Al4As3Sb (P3m1), neutral Al self-interstitial, 64-atom supercell, referenced to the pure elements | r2SCAN+D3(BJ)-ATM+SOC (remark: doubtful: it includes the strain energy of another functional's geometry) | defect formation energy 3.0 eV
Ga3Al2N3Sb2 (Cm) | r2SCAN meta-GGA (remark: doubtful: a reported test of magnetic order or of stability may not show what is said of it) | energy of formation -0.4 eV per atom
ScZrIn (P63/mmc), (10-10) surface, 4.3 Å film | vdW-DF2 | work function 3.7 eV
La2OSe2 (Cmcm) | Hartree-Fock | median energy of the optical transitions 12.20 eV
Sr2ZnO2I2 (I4/mmm), ultrathin sheet, 1L nanosheet | HSE06+D3 | calculated smallest direct gap 4.232 eV
In7GaSe8 (P3m1), neutral Ga self-interstitial, 48-atom supercell | r2SCAN+D3(BJ) | largest shift of a host atom 0.347 Å
MgAlGaHfO6 (R3) | r2SCAN-L (remark: doubtful) | hole mass (harmonic mean over directions) 2.940 m_e
SrInClBr2 (P21/m), neutral Cl vacancy, 30-atom supercell | r2SCAN meta-GGA (remark: doubtful: a label or description may not fit the structure that was computed) | largest spin moment on one atom 0.158 μB
Nb2O2F3(001) (C2/c), 13.4 Å thick film | DFT (PBEsol) | surface energy 1.0 J/m²
WMo3S2Te6 (P3m1), Bi on the Te site (site 5 of 6), 1 in every 18 substituted | HSE06 hybrid DFT | calculated gap between filled and empty levels 0.000 eV
Ti2CoPd(110) (P4/mmm), 7.9 Å thick film | EAM (force field) | surface energy 1.6 J/m²
Hf2FeIr (P4/mmm), neutral Fe-on-Ir antisite, 32-atom cell | PBEsol+DMFT | largest lasting moment of a d shell in the paramagnet 0.900 μB | largest instantaneous moment of a d shell 1.843 μB
YScZn6 (P4/mmm), Hg substituting for Zn (next to 8 Zn), 1 in 24 | r2SCAN-L | density of states within about 0.4 eV of the Fermi level 0.302 states/eV per atom
BaHfAs2O8 (C2/m) | r2SCAN meta-GGA | energy of formation -2.5 eV per atom
Ti2WNb2C5 (R3m), neutral C vacancy (next to 6 Nb), 40-atom supercell, referenced to the pure elements | HSE06 hybrid DFT (remark: doubtful: it includes the strain energy of another functional's geometry) | defect formation energy 0.2 eV
PbAl2ZrO6(11-20) (P-3m1), 3.4 Å thick film | DFT (PBEsol) | ionization potential 5.2 eV
Mg3CdZn2Te6 (Cm) | PBEsol+D3 | calculated widest gap near the Fermi level 1.336 eV | calculated gap between filled and empty levels 1.336 eV
Cd4ZnSe2Te3 (Imm2), neutral Cd vacancy (site 3 of 4), 30-atom supercell, referenced to the pure elements | DFT (PBEsol) | defect formation energy 2.4 eV
Rb2Zn3O4 (C2/c), neutral Zn vacancy (site 1 of 2), 36-atom cell | r2SCAN meta-GGA | mean outward shift of the defect site's first shell of neighbours 0.408 Å | largest shift of a host atom 0.511 Å
Cu3Nb2O8(001) (P-1), 17.3 Å thick film | HSE06 hybrid DFT (remark: not the ground state) | largest spin moment on one atom 0.761 μB
Pd6Ge2S(10-10) (P-62m), 6.0 Å thick film | r2SCAN+SOC | density of states within about 0.2 eV of the Fermi level 0.411 states/eV per atom
Au3Sb2 (P-3m1), (0001) surface, 8.2 Å film | PBEsol+D3(BJ) (remark: doubtful: it includes the strain energy of another functional's geometry) | surface energy 1.7 J/m²
Mg2CuAl(110) (P4mm), 8.5 Å thick film | r2SCAN+rVV10 | density of states within about 0.2 eV of the Fermi level 0.418 states/eV per atom
Sr2MnTeO6(100) (I4/m), 8.4 Å thick film | r2SCAN+rVV10 (remark: not the ground state) | calculated band gap 0.0 eV